First-principles data

[PBEsol+SOC] Fe4PdNi5 (space group Pmmm): density of states within about 0.4 eV of the Fermi energy = 0.898 states/eV per atom, highest spin moment of any atom = 2.717 Bohr magnetons, max. abs. orbital moment on a single atom = 0.054 Bohr magnetons
[HSE06 hybrid DFT] SnPtGe (space group F-43m): density of states within about 0.2 eV of the Fermi energy = 0.306 states/eV per atom, Fermi velocity averaged over the Fermi surface = 9.352 10⁵ m/s
[HSE06 hybrid DFT] tetragonal VRu4Ge3 (space group I4/mmm, tetragonal), (100) surface plane, 10.6 Å slab: magnetic moment = 0.0 μ_B/atom
[DFT (PBEsol)] rhombohedral Ba2AuSi (space group R3m, rhombohedral), neutral missing Au atom (VAu), 28-atom supercell, referenced to the pure elements: E_form = 1.9 eV
[PET-OMat-S (machine-learned potential)] orthorhombic BaCaZnAs2 (space group Cmc2_1, orthorhombic): formation energy from the elements = -1.0 eV/atom
[rev-vdW-DF2] tetragonal PtPd5As (space group P4/mmm, tetragonal): density of states within about 0.4 eV of the Fermi energy = 0.864 states/eV per atom
[HSE06 hybrid DFT] tetragonal AgSO4 (space group I-4, tetragonal): density of states within about 0.2 eV of the Fermi energy = 0.492 states/eV per atom
[MS-B86bl] rhombohedral Ta2V3Co (space group R-3m, rhombohedral), neutral Co on the vanadium site (Co_V), 24-atom supercell, referenced to the pure elements (remark: doubtful: it includes the strain energy of another functional's geometry): E_form = -0.2 eV